DFT results

r²SCAN run on InAuMg in P-62m finished: unsigned quadrupole coupling constant (QCC) of In = 101 MHz, highest ν_NQR(In) = 16.4 MHz
r²SCAN run on Pu2NiBaS4 in Cmcm finished: unsigned quadrupole coupling constant (QCC) of Ni = 8.05 MHz, highest ν_NQR(Ni) = 4.61 MHz
r²SCAN+U run on MoZnF5 in P2_1/c finished: unsigned quadrupole coupling constant (QCC) of Mo = 2.52 MHz, highest ν_NQR(Mo) = 0.729 MHz
r²SCAN run on Sc4Cu2ZnGa in R-3m finished: unsigned quadrupole coupling constant (QCC) of Zn = 0.179 MHz, highest ν_NQR(Zn) = 0.054 MHz, gallium electric field gradient (V_zz) = -0.05 ×10²¹ V/m², Ga quadrupolar asymmetry parameter η_Q = 0.00, unsigned quadrupole coupling constant (QCC) of Ga = 0.200 MHz, highest ν_NQR(Ga) = 0.100 MHz
r²SCAN+rVV10 run on K2ReBr2Cl4 in C2/m finished: unsigned quadrupole coupling constant (QCC) of Re = 357 MHz, highest ν_NQR(Re) = 107 MHz, bromine electric field gradient (V_zz) = 30.7 ×10²¹ V/m², Br quadrupolar asymmetry parameter η_Q = 0.02, unsigned quadrupole coupling constant (QCC) of Br = 230 MHz, highest ν_NQR(Br) = 115 MHz
r²SCAN run on Ta4NiP in P4/mcc finished: unsigned quadrupole coupling constant (QCC) of Ni = 16.4 MHz, highest ν_NQR(Ni) = 8.20 MHz, phosphorus electric field gradient (V_zz) = 7.15 ×10²¹ V/m², P quadrupolar asymmetry parameter η_Q = 0.00
r²SCAN run on TiHfN in P3m1 finished: unsigned quadrupole coupling constant (QCC) of Ti = 8.99 MHz, highest ν_NQR(Ti) = 1.93 MHz, nitrogen electric field gradient (V_zz) = -0.16 ×10²¹ V/m², N quadrupolar asymmetry parameter η_Q = 0.00, unsigned quadrupole coupling constant (QCC) of N = 0.081 MHz, highest ν_NQR(N) = 0.061 MHz
r²SCAN+U run on CsMnO2 in C2/c finished: unsigned quadrupole coupling constant (QCC) of Mn = 99.5 MHz, highest ν_NQR(Mn) = 29.5 MHz, oxygen electric field gradient (V_zz) = -1.91 ×10²¹ V/m², O quadrupolar asymmetry parameter η_Q = 0.93, unsigned quadrupole coupling constant (QCC) of O = 1.18 MHz, highest ν_NQR(O) = 0.317 MHz
r²SCAN+rVV10 run on K2NaSbCl6 in P21/c finished: unsigned quadrupole coupling constant (QCC) of Na = 0.451 MHz, highest ν_NQR(Na) = 0.256 MHz, antimony electric field gradient (V_zz) = -0.91 ×10²¹ V/m², Sb quadrupolar asymmetry parameter η_Q = 0.94, unsigned quadrupole coupling constant (QCC) of Sb = 12.0 MHz, highest ν_NQR(Sb) = 3.21 MHz
r²SCAN+rVV10 run on CuAgYTe3 in P2_1/m finished: unsigned quadrupole coupling constant (QCC) of Cu = 5.74 MHz, highest ν_NQR(Cu) = 2.98 MHz
r²SCAN run on GaIrNiNb in I-4m2 finished: unsigned quadrupole coupling constant (QCC) of Ni = 19.4 MHz, highest ν_NQR(Ni) = 9.69 MHz, gallium electric field gradient (V_zz) = 4.87 ×10²¹ V/m², Ga quadrupolar asymmetry parameter η_Q = 0.00, unsigned quadrupole coupling constant (QCC) of Ga = 20.2 MHz, highest ν_NQR(Ga) = 10.1 MHz
r²SCAN run on U2BiN2 in I4/mmm finished: unsigned quadrupole coupling constant (QCC) of N = 0.169 MHz, highest ν_NQR(N) = 0.166 MHz
r²SCAN run on Co2LaB6 in Immm finished: unsigned quadrupole coupling constant (QCC) of Co = 11.2 MHz, highest ν_NQR(Co) = 2.40 MHz
r²SCAN run on GaLaGe in P3m1 finished: unsigned quadrupole coupling constant (QCC) of Ga = 11.5 MHz, highest ν_NQR(Ga) = 5.73 MHz, germanium electric field gradient (V_zz) = -3.91 ×10²¹ V/m², Ge quadrupolar asymmetry parameter η_Q = 0.00, unsigned quadrupole coupling constant (QCC) of Ge = 18.5 MHz, highest ν_NQR(Ge) = 3.09 MHz
r²SCAN run on Ti6TaIn in R-3m finished: unsigned quadrupole coupling constant (QCC) of In = 13.5 MHz, highest ν_NQR(In) = 2.25 MHz
r²SCAN run on Sn4InCo in C2/c finished: unsigned quadrupole coupling constant (QCC) of In = 35.0 MHz, highest ν_NQR(In) = 5.83 MHz
r²SCAN+rVV10 run on C4H5BrN2S in Pca21 finished: unsigned quadrupole coupling constant (QCC) of Br = 46.6 MHz, highest ν_NQR(Br) = 25.2 MHz
r²SCAN run on Al5CuPtLa in Imm2 finished: unsigned quadrupole coupling constant (QCC) of Cu = 3.43 MHz, highest ν_NQR(Cu) = 1.72 MHz
r²SCAN+rVV10 run on NbAg2KSe4 in Ama2 finished: unsigned quadrupole coupling constant (QCC) of Nb = 13.2 MHz, highest ν_NQR(Nb) = 2.20 MHz
r²SCAN run on Zn2Au3La in Cmcm finished: unsigned quadrupole coupling constant (QCC) of Zn = 7.42 MHz, highest ν_NQR(Zn) = 2.06 MHz
r²SCAN run on ZnRb2Si2O6 in C222_1 finished: unsigned quadrupole coupling constant (QCC) of Zn = 8.64 MHz, highest ν_NQR(Zn) = 2.46 MHz, silicon electric field gradient (V_zz) = -3.24 ×10²¹ V/m², Si quadrupolar asymmetry parameter η_Q = 0.33
r²SCAN run on Ga2MgSiAs4 in I-42m finished: unsigned quadrupole coupling constant (QCC) of Ga = 3.94 MHz, highest ν_NQR(Ga) = 1.97 MHz, silicon electric field gradient (V_zz) = -0.185 ×10²¹ V/m², Si quadrupolar asymmetry parameter η_Q = 0.00, arsenic electric field gradient (V_zz) = -15.9 ×10²¹ V/m², As quadrupolar asymmetry parameter η_Q = 0.44
r²SCAN run on ZnPd2Nb in P4/mmm finished: unsigned quadrupole coupling constant (QCC) of Pd = 8.78 MHz, highest ν_NQR(Pd) = 2.63 MHz, zinc electric field gradient (V_zz) = -0.40 ×10²¹ V/m², Zn quadrupolar asymmetry parameter η_Q = 0.00, unsigned quadrupole coupling constant (QCC) of Zn = 1.19 MHz, highest ν_NQR(Zn) = 0.356 MHz
r²SCAN run on Ca3ZnON2 in P4/mmm finished: unsigned quadrupole coupling constant (QCC) of O = 1.34 MHz, highest ν_NQR(O) = 0.402 MHz, nitrogen electric field gradient (V_zz) = 4.04 ×10²¹ V/m², N quadrupolar asymmetry parameter η_Q = 0.00, unsigned quadrupole coupling constant (QCC) of N = 2.00 MHz, highest ν_NQR(N) = 1.50 MHz
r²SCAN run on K2Be2SnF8 in R-3m finished: unsigned quadrupole coupling constant (QCC) of Be = 0.135 MHz, highest ν_NQR(Be) = 0.067 MHz, tin electric field gradient (V_zz) = -6.78 ×10²¹ V/m², Sn quadrupolar asymmetry parameter η_Q = 0.00
r²SCAN+U run on AcVAsO6 in P312 finished: unsigned quadrupole coupling constant (QCC) of O = 4.72 MHz, highest ν_NQR(O) = 1.38 MHz
r²SCAN run on InAu3Mn in P2_1/m finished: unsigned quadrupole coupling constant (QCC) of In = 20.1 MHz, highest ν_NQR(In) = 3.32 MHz
r²SCAN run on Mg2KRb3H8 in P-3m1 finished: unsigned quadrupole coupling constant (QCC) of Mg = 6.15 MHz, highest ν_NQR(Mg) = 1.85 MHz
r²SCAN+U run on BaYb2CuO5 in Pnma finished: unsigned quadrupole coupling constant (QCC) of Cu = 69.9 MHz, highest ν_NQR(Cu) = 34.9 MHz
r²SCAN run on Ga10PdSr2 in I4/mmm finished: unsigned quadrupole coupling constant (QCC) of Pd = 13.9 MHz, highest ν_NQR(Pd) = 4.18 MHz
r²SCAN run on Ba2MgIn6 in P-3m1 finished: unsigned quadrupole coupling constant (QCC) of Mg = 1.46 MHz, highest ν_NQR(Mg) = 0.438 MHz, indium electric field gradient (V_zz) = -9.15 ×10²¹ V/m², In quadrupolar asymmetry parameter η_Q = 0.77, unsigned quadrupole coupling constant (QCC) of In = 171 MHz, highest ν_NQR(In) = 27.0 MHz
r²SCAN+rVV10 run on GdAsTe in Pnma finished: unsigned quadrupole coupling constant (QCC) of As = 212 MHz, highest ν_NQR(As) = 108 MHz, tellurium electric field gradient (V_zz) = 5.82 ×10²¹ V/m², Te quadrupolar asymmetry parameter η_Q = 0.31